DFT results

1. C4 Nb2 Si1 Ta1 [P3m1, trigonal]: WC (remark: doubtful: it includes the strain energy of another functional's geometry) formation enthalpy 0.07 eV/atom
2. Se3 Te1 Zn4 [R3m, rhombohedral]: WC (remark: doubtful: it includes the strain energy of another functional's geometry) formation enthalpy -0.57 eV/atom
3. Cd1 Ga1 Na1 O4 Zn1 [I-4, tetragonal]: WC (remark: doubtful: it relaxed to a cell whose proportions differ from the given one's by over 8%) formation enthalpy -1.61 eV/atom
4. Ba3 In2 O6 [I4/mmm, tetragonal]: vdW-DF-C09 (remark: doubtful: it includes the strain energy of another functional's geometry) formation enthalpy -2.44 eV/atom
5. Al5 N1 P3 Sb1 [R3m, rhombohedral]: r²SCAN formation enthalpy -0.50 eV/atom
6. Ge1 Ru2 Si1 [Fm-3m, cubic]: SCAN+rVV10 formation enthalpy -0.51 eV/atom
7. Ga3 Pt1 Ta2 [R-3m, rhombohedral]: r²SCAN+SOC formation enthalpy -0.40 eV/atom
8. CdHg2Zn2S5 [I-4m2]: r²SCAN formation enthalpy -0.64 eV/atom
9. LaLuCu2O2Te2 [P4mm]: r²SCAN formation enthalpy -1.99 eV/atom
10. Al6 Co1 Sr1 [P4/mmm, tetragonal]: PET-OMat-S (machine-learned potential) formation enthalpy -0.25 eV/atom
11. Co7 Ga1 [Fm-3m, cubic]: r²SCAN formation enthalpy -0.02 eV/atom
12. Ta6 Ti1 V1 [P4/mmm, tetragonal]: HSE (remark: doubtful: it includes the strain energy of another functional's geometry) formation enthalpy 0.06 eV/atom
13. Al3 As1 Sb2 [P-4m2, tetragonal]: OFR2 formation enthalpy -0.30 eV/atom
14. B1 F5 Li2 [I41/amd, tetragonal]: r²SCAN formation enthalpy -3.15 eV/atom
15. Ba2 F1 N2 [C2/c, monoclinic]: GGA-PBEsol formation enthalpy -1.63 eV/atom
16. Mg1 S3 Si1 [R-3, rhombohedral]: r²SCAN+D3(BJ)-ATM (remark: doubtful: it includes the strain energy of another functional's geometry) formation enthalpy -1.06 eV/atom